Simulation summary

According to r2SCAN+D3(BJ), HfZrTaTe6 (Cm) has a mean Te–neighbor distance (3 nearest neighbors) of 2.856 Å. According to rev-vdW-DF2, InSb2Te3Se (Pm) has a mean Te–neighbor distance (3 nearest neighbors) of 3.070 Å and a mean Se–neighbor distance (3 nearest neighbors) of 2.901 Å.